Calculations on a neutral Ti vacancy in TiRhCu (space group I4mm) (27-atom cell, from the pure elements) with DFT (r2SCAN) yield a formation energy of 3.6 eV.